Calculated properties

Formula & Symmetry & Theory & Result & experiment \\
\hline
BeV₂O₆ & C2 & r2SCAN meta-GGA & density 3.26 g/cm³; energy above competing phases 25 meV/atom; cohesive energy 5.91 eV/atom & - \\
KAuI₂ (potassium diiodoaurate(I)) & Pnma & r2SCAN+rVV10 & density 5.49 g/cm³; energy above competing phases 59 meV/atom; cohesive energy 2.73 eV/atom & - \\
Cu₄Au₃ & R3̄m & r2SCAN meta-GGA & density 13.72 g/cm³; energy above competing phases 147 meV/atom; cohesive energy 3.60 eV/atom; states at Fermi level 0.30 per eV per atom & - \\
KSnAs & P6₃mc & r2SCAN+rVV10 & density 4.16 g/cm³; energy above competing phases -36 meV/atom; cohesive energy 2.99 eV/atom & - \\
La2ZrS5 & Pmc21 & r2SCAN meta-GGA & density 4.86 g/cm³; cohesive energy 5.78 eV/atom & La2ZrS5 (Pnma): density 5.05 g/cm³ \\
Co₂NiRh & I4̄ & r2SCAN meta-GGA & density 9.94 g/cm³; cohesive energy 4.86 eV/atom; states at Fermi level 0.919 per eV per atom & - \\
CsMoF₄ & C2 & r2SCAN meta-GGA & density 4.03 g/cm³; cohesive energy 4.40 eV/atom & - \\
Co2Cl5 & C2/m & r2SCAN+U+rVV10 & density 3.35 g/cm³; energy above competing phases 77 meV/atom & - \\